First-principles data

- fluorinated α-Al2O3(0001), θ(F) = 15.3 nm⁻², reaction Al* + 3 F* + 2 Sn(acac)2(g) → Al vacancy + AlF(acac)2(g) + 2 SnF(acac)(g) at a top Al atom (originally bonded to 3 O and 3 F), surface area of 1.37 nm² per cell: HSE06-D3(BJ)//r2SCAN+rVV10 (remark: r2SCAN+rVV10 missed its lab check on which materials etch) overall reaction energy per atom removed 3.05 eV
- α-AlF3(01-12), five-coordinated site, reaction Al* + 3 F* + NH3(g) → Al vacancy + AlF3(NH3)(g) at a top Al atom (originally bonded to 5 F), surface area of 1.92 nm² per cell: r2SCAN+rVV10 (remark: not checked against measurements) overall reaction energy per atom removed 3.82 eV
- F-covered amorphous HfO2 (6.7 F atoms/nm²), reaction Hf* + 4 F* + 3 HI(g) → Hf vacancy + HfFI3(g) + 3 HF(g) at a top Hf atom (originally bonded to 5 F and 1 O), surface area of 1.19 nm² per cell: ωB97M-V//r2SCAN+rVV10 (remark: r2SCAN+rVV10 missed its lab check on which materials etch; one patch of a glass that a learned potential made; the surface is metastable, as it has a lower form) overall reaction energy per atom removed 5.50 eV